Calculated properties

## fluorine incorporated in place of oxygen in an amorphous In-Ga-O network (In-to-Ga ratio of 1 to 2), O site, originally CN = 3 with r(O–Ga) = 1.86, 1.87, 2.06 Å, EC − EF = 0, w.r.t. ½F₂ and ½O₂
HSE06 (relaxed in HSE06) results
remark: a learned potential made the glass; not checked against measurements; one site in one model; includes a lasting rearrangement of the glass
formation energy (charge -1): 1.20 eV